DFT results

[SevenNet-l3i5 (machine-learned potential)] ordered Hf0.5Ti0.5O2 (No. 12), (1 0 0) surface, film 18.1 angstroms in thickness: surface formation energy = 0.9 J m⁻²
[WC] TiSiO4 (No. 65), (1 0 0) surface, film 6.3 angstroms in thickness (remark: doubtful: it includes the strain energy of another functional's geometry): surface formation energy = 0.6 J m⁻²
[PBE+D4] gamma′-Cu3Al, (0 0 1) surface, film 9.0 angstroms in thickness (remark: doubtful: it includes the strain energy of another functional's geometry): surface formation energy = 1.9 J m⁻²
[DFT (PBEsol)] PdPt3 (No. 221), (1 1 1) surface, film 6.9 angstroms in thickness (remark: doubtful: it includes the strain energy of another functional's geometry): surface formation energy = 2.1 J m⁻²
[MACE-MPA-0 (machine-learned potential)] SrAl4 (No. 139), (1 0 0) surface, film 6.6 angstroms in thickness: surface formation energy = 0.9 J m⁻²
[EAM (force field)] fcc Ru, (1 1 0) surface, film 5.4 angstroms in thickness: surface formation energy = 2.9 J m⁻²
[PET-OMAD-S (machine-learned potential)] AlSb (F-43m), (110) surface, 13.1 Å film: surface formation energy = 0.6 J m⁻²
[DFT (r2SCAN)] Be (No. 194), (11-20) surface, film 10.2 angstroms in thickness (remark: doubtful: it includes the strain energy of another functional's geometry): surface formation energy = 2.2 J m⁻²; vs experiment: Be (hcp, P63/mmc): mean surface energy = 1 J/m²
[DFT (PBE)] wurtzite CdTe (P63mc), (10-10) surface, 15.7 Å film (remark: doubtful: it includes the strain energy of another functional's geometry): surface formation energy = 0.2 J m⁻²
[DFT (PBEsol)] Ge2BiSbTe5 (No. 8), (0 1 0) surface, film 6.2 angstroms in thickness (remark: doubtful: it includes the strain energy of another functional's geometry): surface formation energy = 0.2 J m⁻²
[DFT (PBE)] B2NAs (No. 8), (0 1 0) surface, film 4.2 angstroms in thickness: surface formation energy = 0.4 J m⁻²
[PBEsol+D3(BJ)] Na4H3F (No. 123), (1 1 0) surface, film 4.7 angstroms in thickness (remark: doubtful: it includes the strain energy of another functional's geometry): surface formation energy = 0.5 J m⁻²
[DFT (r2SCAN)] Ga2AlSb3 (No. 156), (11-20) surface, film 4.4 angstroms in thickness: surface formation energy = 0.5 J m⁻²
[DFT (PBEsol)] NbW2SiGe5 (Cm), (010) surface, 9.3 Å film: surface formation energy = 2.0 J m⁻²
[PET-OMat-S (machine-learned potential)] ordered Hf0.2Zr0.8N (No. 87), (0 0 1) surface, film 6.8 angstroms in thickness: surface formation energy = 1.2 J m⁻²
[PET-OMat-S (machine-learned potential)] Cd5S3SeTe (No. 160), (11-20) surface, film 4.2 angstroms in thickness: surface formation energy = 0.2 J m⁻²
[DFT (r2SCAN)] w-BN (No. 186), (11-20) surface, film 7.7 angstroms in thickness: surface formation energy = 2.4 J m⁻²
[SCAN] t-Te, (0001) surface, film 7.9 angstroms in thickness (remark: doubtful: it includes the strain energy of another functional's geometry): surface formation energy = 0.6 J m⁻²
[DFT (r2SCAN)] NiCoO2 (R-3m), (11-20) surface, 8.3 Å film (remark: doubtful: it includes the strain energy of another functional's geometry): surface formation energy = 1.7 J m⁻²
[DFT (PBEsol)] beta-Si3N4, (0001) surface, film 7.3 angstroms in thickness: surface formation energy = 2.9 J m⁻²; vs experiment: Si3N4 (phase not stated): mean surface energy = 1.8 J/m² (clean powder)
[DFT (PBE)] SnGeSTe (No. 160), (11-20) surface, film 8.2 angstroms in thickness (remark: doubtful: it includes the strain energy of another functional's geometry): surface formation energy = 0.2 J m⁻²
[DFT (PBEsol)] Pt3S2Se4 (No. 12), (0 1 0) surface, film 7.4 angstroms in thickness: surface formation energy = 1.2 J m⁻²
[DFT (PBE)] Ti4SiPd (No. 187), (11-20) surface, film 9.0 angstroms in thickness: surface formation energy = 1.9 J m⁻²
[PBEsol+D3(BJ)] Ga3Al2P2As3 (No. 44), (1 0 0) surface, film 6.0 angstroms in thickness (remark: doubtful: it includes the strain energy of another functional's geometry): surface formation energy = 1.1 J m⁻²